First-principles data

amorphous GaZnO_x (Ga/Zn = 2/1), O atom (bonded to 3 Ga and 1 Zn; 2.90 Å from the defect) at an O vacancy holding two H (charge +2; as one H on metal and a hydroxyl; the missing O was bonded to 2 Ga and 1 Zn; nearest metals Ga at 1.7 Å, Zn at 2.0 Å, Ga at 2.5 Å, Zn at 2.9 Å and Ga at 3.1 Å) by HSE06 on r2SCAN geometries (remark: such values missed their lab check; a learned potential made the glass; includes a lasting rearrangement of the glass) → quadrupole coupling C_Q of ¹⁷O -3.76 MHz
amorphous In-Ga-Zn oxide (In:Ga:Zn = 2:1:2), O atom (bonded to 1 In, 1 Ga and 1 Zn; 3.30 Å from the defect) at interstitial H (charge -1; as a hydroxyl; nearest metals Zn at 2.3 Å, Zn at 2.4 Å, In at 2.4 Å, Zn at 2.5 Å and Ga at 3.3 Å) by LAK on r2SCAN geometries (remark: such values missed their lab check; a learned potential made the glass; it may ionize in a larger cell; metals trap two of the electrons, and in HSE06 such forms are almost never as stable as charge +1) → quadrupole coupling C_Q of ¹⁷O 3.83 MHz
a-In2O3, O atom (bonded to 4 In; 3.00 Å from the defect) at an O vacancy holding one H (charge +1; as H on metal; the missing O was bonded to 4 In; nearest metals In at 2.0 Å, In at 2.4 Å, In at 2.5 Å, In at 2.6 Å and In at 3.4 Å) by r2SCAN (remark: such values missed their lab check; a learned potential made the glass) → quadrupole coupling C_Q of ¹⁷O -0.99 MHz, field-gradient asymmetry η 0.56
amorphous InGaO_x (In/Ga = 3/1), O atom (bonded to 4 In at 2.10 to 2.21 Å), defect-free, melt-quenched sample 8 by r2SCAN with semicore states (remark: such values missed their lab check; a learned potential made the glass) → quadrupole coupling C_Q of ¹⁷O 2.66 MHz
a-In–Ga–Zn–O with cation ratio In:Ga:Zn = 2:3:1, O atom (bonded to 3 Ga at 1.86 to 1.89 Å), defect-free, melt-quenched sample 3 by r2SCAN with semicore states (remark: such values missed their lab check; a learned potential made the glass) → quadrupole coupling C_Q of ¹⁷O 5.20 MHz
amorphous InZnO_x (In/Zn = 1/5), O atom (bonded to 1 In and 3 Zn; 3.27 Å from the defect) at an O vacancy holding one H (charge -1; as H on metal; the missing O was bonded to 2 In and 1 Zn; nearest metals In at 1.7 Å, Zn at 1.8 Å, In at 2.6 Å, Zn at 2.8 Å and In at 3.0 Å) by LAK on r2SCAN geometries (remark: such values missed their lab check; a learned potential made the glass; it may ionize in a larger cell; metals trap two of the electrons, and in HSE06 such forms are almost never as stable as charge +1) → quadrupole coupling C_Q of ¹⁷O 1.54 MHz
amorphous Ga2O3, O atom (bonded to 3 Ga; 2.87 Å from the defect) at an O vacancy (charge +2; the missing O was bonded to 3 Ga; nearest metals Ga at 1.9 Å, Ga at 2.2 Å, Ga at 2.9 Å, Ga at 3.0 Å and Ga at 3.2 Å) by r2SCAN (remark: such values missed their lab check; a learned potential made the glass; includes a lasting rearrangement of the glass) → quadrupole coupling C_Q of ¹⁷O 6.61 MHz, field-gradient asymmetry η 0.22
a-In–Ga–Zn–O with cation ratio In:Ga:Zn = 1:1:4, O atom (bonded to 4 Zn; 2.89 Å from the defect) at an O vacancy holding two H (charge +2; as one H on metal and a hydroxyl; the missing O was bonded to 1 In, 1 Ga and 2 Zn; nearest metals Ga at 1.9 Å, Zn at 2.0 Å, In at 2.6 Å, Ga at 3.3 Å and Zn at 3.5 Å) by LAK on r2SCAN geometries (remark: such values missed their lab check; a learned potential made the glass; the structure isn't a minimum in HSE06) → quadrupole coupling C_Q of ¹⁷O 3.27 MHz
a-In–Ga–Zn–O with cation ratio In:Ga:Zn = 5:1:3, O atom (bonded to 2 In, 1 Ga and 1 Zn at 1.88 to 2.26 Å), defect-free, melt-quenched sample 5 by r2SCAN with semicore states (remark: such values missed their lab check; a learned potential made the glass) → quadrupole coupling C_Q of ¹⁷O 3.41 MHz
a-In–Ga–Zn–O with cation ratio In:Ga:Zn = 1:3:6, O atom (bonded to 2 Ga and 2 Zn; 3.68 Å from the defect) at interstitial H (charge +1; as a hydroxyl; nearest metals Zn at 2.3 Å, Zn at 2.4 Å, Ga at 2.5 Å, Zn at 2.6 Å and Ga at 2.7 Å) by r2SCAN (remark: such values missed their lab check; a learned potential made the glass) → quadrupole coupling C_Q of ¹⁷O -3.70 MHz, field-gradient asymmetry η 0.62
amorphous In-Zn oxide (In:Zn = 1:2), O atom (bonded to 3 In and 1 Zn; 3.52 Å from the defect) at an O vacancy (charge 0; the missing O was bonded to 2 In and 2 Zn; nearest metals In at 1.5 Å, Zn at 1.9 Å, Zn at 2.4 Å, In at 2.5 Å and Zn at 2.9 Å) by r2SCAN (remark: such values missed their lab check; a learned potential made the glass; includes a lasting rearrangement of the glass) → quadrupole coupling C_Q of ¹⁷O -2.73 MHz, field-gradient asymmetry η 0.60
amorphous InGaO_x (In/Ga = 1/5), O atom (bonded to 3 Ga at 1.87 to 1.93 Å), defect-free, melt-quenched sample 8 by LAK on r2SCAN geometries (remark: such values missed their lab check; a learned potential made the glass) → quadrupole coupling C_Q of ¹⁷O 6.91 MHz